Computed values

When the (10-17) surface of Hf4BN2 [R-3m] is calculated with RPBE (remark: on (10−17)), the dissociative adsorption barrier of gas-phase CO (RPBE) is 0.00 eV.
We ran RPBE on HfTaN(001) [P4/nmm, #129] (remark: on (001), C next to Hf and N, O to Hf) and found that its dissociative adsorption barrier of gas-phase CO (RPBE) is 0.93 eV, its RPBE energy barrier for CO dissociation from the molecularly adsorbed state is 1.65 eV, its RPBE transition-state energy for CO dissociation is 0.93 eV and its dissociative chemisorption energy of CO with fragments on neighbouring sites at the RPBE level is 0.75 eV.
When Ni6ZnSb(10-10) [P-6m2, #187] is calculated with RPBE (remark: on the NiZn side of (10−10), C next to Ni, O to Ni and Zn), the dissociative adsorption barrier of gas-phase CO (RPBE) is 0.90 eV, the RPBE energy barrier for CO dissociation from the molecularly adsorbed state is 2.53 eV, the RPBE transition-state energy for CO dissociation is 0.90 eV and the dissociative chemisorption energy of CO with fragments on neighbouring sites at the RPBE level is -0.95 eV.